We ran DFT (r2SCAN) on BaAlGaSiSe6 (space group No. 1) and found that its mass per unit volume is 4.543 g/cm3, its mean NN distance is 2.435 Å, its unit-cell edge length a is 6.469 Å, its b lattice parameter is 6.572 Å, its unit-cell edge length c is 6.718 Å and its mean Ga–neighbor distance (4 nearest neighbors) is 2.413 Å.